| Crystal | Symmetry | Case | Method | Remark | Result |
|---|---|---|---|---|---|
| CdZn4S4Se | #44 | - | PET-OMat-S (machine-learned potential) | - | mean atomic volume 22 Å3/atom |
| ScIn2N3 | #164 | biaxial ε_∥ = -0.5%, (0001) plane | QSGW | - | calculated minimum direct band gap 2.443 eV |
| Al3N2As | #119 | - | DFT-LDA | - | mean atomic volume 13 Å3/atom |
| AgAs3 | #166 | - | OFR2 | - | mean atomic volume 19 Å3/atom |
| Bi4Te4SeS | #10 | - | SevenNet-0+D3(BJ) (machine-learned potential) | - | mean atomic volume 31 Å3/atom |
| CsKCd2Cl4Br2 | #139 | - | B3LYP | doubtful: the cell and its end members may not have kept one structure | ΔH_mix relative to CsCdCl2Br (P4/mmm) and KCdCl2Br (P4/mmm) 1.301 meV/atom |
| Rb2CaMgSb2 | #115 | - | DFT-LDA | - | lowest optical phonon frequency at Γ (imaginary shown as negative) 62.95 cm-1 |
| GaAl3PAs3 | #160 | - | DD-r²SCANH | - | calculated minimum direct band gap 2.320 eV |
| Ca3SeC3 | #187 | biaxial ε_∥ = +2%, (0001) plane | HSE06 hybrid DFT | - | out-of-plane strain normal to (0001) -0.539 % |
| K2PdPt2Te4 | #69 | - | DFT (PBEsol) | - | highest Gamma-point phonon wavenumber of the calculated cell 214.3 cm-1 |
| NaLiTa2S4 | #164 | - | PET-OMAD-S (machine-learned potential) | without LO-TO splitting | maximum zone-center phonon frequency (no LO-TO splitting) 376 cm-1 |
| Ti2RuAl3 | #156 | - | r2SCAN meta-GGA | - | calculated bandgap energy 0.0 eV |
| AgSc2In | #123 | - | DFT-LDA | doubtful | mean Fermi velocity ⟨v_F⟩ 2.359 10⁵ m/s |
| PdRhIn2 | Fm-3m | - | PBEsol+DMFT | - | largest local d moment surviving at long times in the paramagnet 0.064 μB; largest instantaneous d-shell magnetic moment 1.107 μB; quasiparticle mass renormalisation 1.074 |
| GeP (germanium monophosphide) | #166 | - | PBEsol+D3(BJ) | - | DOS within ~0.2 eV of E_F 0.089 states/eV per atom; total-energy difference E − E_P-3m1 46.43 meV/atom |
| KLiSnS2 | #12 | - | r2SCAN meta-GGA | - | lowest optical phonon frequency at Γ (imaginary shown as negative) 34.41 cm-1 |